PBEsol predicts that the (10-11) surface of Ge3Si (space group R-3m) (6.8 Å film, hydrogen-capped) has an electron affinity of 3.5 eV.
PBEsol gives S substituting for As in B2AsSb (space group R3m) (1 in 16) a lattice constant a of 3.545 Å, a lattice constant c of 17.36 Å, a mean distance from the doped site to its 4 nearest neighbours of 2.088 Å and a change in volume per atom of -0.322 %.
PBE predicts that the (10-10) surface of SnSi5C6 (space group P31m) (4.8 Å film) has a surface energy of 2.5 J/m².
PBE predicts that the (11-20) face of CuPt-ordered InAlP2 (space group R3m) (4.0 Å thin film) has an electron affinity of 3.7 eV.
r2SCAN gives the (110) face of LiPd2Sn (space group Fm-3m) (4.4 Å thin film) a mean distance to the nearest neighbour of 2.680 Å, a distance between the film's outermost nuclei of 2.922 Å and a shortest distance between two atoms of 2.672 Å.
PBE predicts that the (10-10) face of 2H-GaSb (3.8 Å thin film) has a mean distance to the nearest neighbour of 2.659 Å, a distance between the film's outermost nuclei of 2.066 Å and a shortest distance between two atoms of 2.659 Å.
PBE gives a neutral Zn monovacancy (V_Zn) in Mg3ZnO4 (space group P-42m) (biaxial ε∥ = -1% on (001), 32 atoms/cell) a mean outward shift of the defect site's first shell of neighbours of 0.272 Å and a largest shift of a host atom of 0.272 Å.
PBEsol+D3(BJ) predicts that a freestanding sheet of In4Se3S (space group Cm) (2 layers thick) (remark: doubtful) has an electron affinity of 4.7 eV.
PBEsol0 gives KCrP2S7 (space group C2) a calculated widest gap near the Fermi level of 3.468 eV, a calculated gap between filled and empty levels of 3.468 eV and a largest spin moment on one atom of 3.054 μB.
PET-OMAD-S (machine-learned potential) predicts that Sc3In2N5 (space group Immm) has a lowest optical phonon at the zone centre (negative if imaginary) of 111.0 cm⁻¹.
PET-MAD-S 1.6 (machine-learned potential) gives ScInAl2N4 (space group P3m1) a volume of 13 Å³ per atom.
PBE gives the (110) face of RbAu (space group Pm-3m) (14.8 Å thin film) an ionization potential of 3.6 eV.